DFT results

Compound, Space group, System, Method, Remark, Work function [eV]
Sr2PtAl(11-20) surface, "R3m, rhombohedral", d_slab = 4.3 Å, PBEsol, -, 2.65
CaMnSb2(101) surface, "P4/nmm, tetragonal", d_slab = 4.0 Å, PBEsol, not the ground state, 4.10
TiPd(010) surface, "P21/m, monoclinic", d_slab = 13.6 Å, PBEsol, -, 4.28
Rh5Cu(101) surface, "P4/mmm, tetragonal", d_slab = 10.4 Å, PBEsol, -, 4.80
Au2AgZn, P4/mmm, "(110) surface, 8.5 Å film", HSE06, -, 4.53
Ru3PtGeSi3(110) surface, "P4mm, tetragonal", d_slab = 6.3 Å, r²SCAN+SOC, -, 4.89
Ti5PdSb2(100) surface, "I4/mcm, tetragonal", d_slab = 10.4 Å, SG4, -, 4.14
Ta5W4Zn, -, "slab cut parallel to the (101) plane, approximately 13 Å thick, {510} in cubic notation", PBEsol, -, 4.05
Mn2Co3Ge(10-10) surface, "P-3m1, trigonal", d_slab = 6.9 Å, PBEsol, -, 4.49
ScZr2Zn6, P6/mmm, "(10-10) surface, 19.2 Å film", r2SCAN, -, 4.42
MgHfPtPd(110) surface, "F-43m, cubic", d_slab = 6.8 Å, HSE06, -, 4.11
HfAu5(100) surface, "C2/m, monoclinic", d_slab = 13.2 Å, LDA, -, 4.94
SrLa2(10-11) surface, "P-3m1, trigonal", d_slab = 9.3 Å, vdW-DF-C09, -, 1.75
Pd2CuAl3(101) surface, "P4/mmm, tetragonal", d_slab = 8.6 Å, rev-vdW-DF2, -, 4.64
NiAl5(110) surface, "P4/mmm, tetragonal", d_slab = 3.9 Å, r²SCAN+rVV10, -, 4.60
Be6NiZn(11-20) surface, "R-3m, rhombohedral", d_slab = 7.3 Å, r²SCAN+rVV10, -, 5.06